Computed values

Task: estimate the PBEsol result for indium orthoarsenate in Cmcm.
Answer: ε(0) 10

Q: What does r2SCAN give for Bi2 In2 O1 S5 in P1?
A: The ε(0) is 40.

Q: What does r²SCAN+D3(BJ)-ATM give for rubidium hexachlorohafnate in R-3?
A: The ε(0) is 7.

Q: What does PBEsol+U give for silver zinc phosphate in I-4 (+0.8% isotropic strain within the (001) plane)?
A: The ε(0) is 7.

Task: estimate the PBEsol result for Ba3 Ca1 S4 in P4/mmm.
Answer: ε(0) 32

Q: What does LDA give for Ca3PBr3 in Pm-3m?
A: The ε(0) is 11.

Q: What does PBEsol give for Hg1 Mg1 S5 Zn3 in R3m (using the CdHgZn3S5 cell parameters) (remark: doubtful)?
A: The ε(0) is 11.

Q: What does PBEsol give for F6 S1 Sr1 in C2?
A: The ε(0) is 9.

Q: What does PBEsol give for Mg2 S3 Te1 Zn2 in Amm2 (-2.4% uniaxial strain parallel to [010]) (remark: doubtful)?
A: The ε(0) is 9.

Q: What does r²SCAN+D3(BJ)-ATM give for C1 N1 Na1 O1 in R-3?
A: The ε(0) is 4.

Task: estimate the r2SCAN result for potassium iodate in R3c.
Answer: ε(0) 9
As measured, KIO3 (P1) has a static permittivity of 16.85 (298 K, at 2 MHz).

Q: What does PBEsol give for Cs2HfBr2I4 in C2/m?
A: The ε(0) is 8.

Q: What does PBEsol give for Au1 Ga1 Se4 Si1 in I-4 (remark: doubtful)?
A: The ε(0) is 13.

Q: What does r2SCAN give for Hf2ZrS6 in Cm (-1% uniaxial strain along [100])?
A: The ε(0) is 32.

Q: What does PBEsol give for Al1 Ge1 Na1 O4 in I-4 (using the NaGaGeO4 cell parameters)?
A: The ε(0) is 6.

Task: estimate the PBEsol result for Sr4SbCl5 in Immm (remark: doubtful).
Answer: ε(0) 9

Task: estimate the r2SCAN result for Ag2 S1 Se3 Y2 in Cm (at p = 8 GPa).
Answer: ε(0) 14

Task: estimate the r2SCAN result for Mg5 S1 Se2 Te3 Zn1 in Pm.
Answer: ε(0) 8

Q: What does r2SCAN give for BaCa2S3 in Immm?
A: The ε(0) is 15.

Task: estimate the PBEsol result for Cd1 Li2 S1 Se2 Si1 Te1 in Cm.
Answer: ε(0) 9

Q: What does PBEsol give for chalcopyrite silver thioaluminate (-1% uniaxial strain parallel to [001])?
A: The ε(0) is 8.

Q: What does PBEsol give for ZnAlGaSe3Te in P1?
A: The ε(0) is 11.

Task: estimate the PBEsol result for BaCaOTe in P63mc.
Answer: ε(0) 12

Task: estimate the PBEsol result for scandium sesquiselenide in P2_1/m (remark: doubtful).
Answer: ε(0) 20